Computed values

With HSE06, we obtain for C substituting for Si near the interface between Si<sub>4</sub>O<sub>5</sub>N<sub>2</sub> and Si(001) (3.5 Å from interface 1 on the Si side) (remark: one site in one model; shallow levels aren't counted) an equilibrium charge state for any Fermi level position in the Si gap of 0.00 e.
With r2SCAN, we obtain for H-decorated N_Si near the (001) Si–Si<sub>3</sub>N<sub>4</sub> interface (9.0 Å from interface 2 on the Si side) (remark: one site in one model; shallow levels aren't counted; the passivant doesn't stay bonded at the defect) an equilibrium charge state for any Fermi level position in the Si gap of 0.00 e.
Calculations on near-interface O interstitial in Si<sub>2</sub>N<sub>2</sub>O/Si(001) (depth 1.8 Å in Si (interface 2), bonded to 2 Si in charge state 0 and to 2 Si in charge state -2) with HSE06 (remark: one site in one model; shallow levels aren't counted) yield an equilibrium charge state for any Fermi level position in the Si gap of 0.00 e.
With TASK, we obtain for interstitial O near the interface of nitrided SiO2 on Si(110) (0.4 Å into the amorphous SiO2 from interface 2, bonded to 2 Si at charge 0) (remark: one site in one model; shallow levels aren't counted; the defect moves or rebonds away from this site) an equilibrium charge state for any Fermi level position in the Si gap of 0.00 e.